Computed values

formula	space group	system	theory	result
potassium metagallate (KGaO₂)	I-42d	face: (0 0 1)	r²SCAN+rVV10	surface energy weighted by Wulff facet area fractions 1.18 J/m^2; dominant facet family's share of the equilibrium crystal shape (ECS) area 47 %; equilibrium morphology flatness 1; elongation of the equilibrium crystal shape 1.03; equilibrium crystal shape (ECS) sphericity Ψ 0.95; nanoparticle formation energy (size 5 nm) -1.952 eV atom⁻¹
Sc₁₈Sb₄N₁₇	P-3m1	-	r²SCAN+rVV10	ΔEf -2.0 eV atom⁻¹